Computed values

When AlIn2GaSe4 in I222 is calculated with LDA (remark: doubtful: it includes the strain energy of another functional's geometry), the ΔH_mix relative to In3GaSe4 (I-42m) and Al3GaSe4 (I-42m) is 76.82 meV/atom.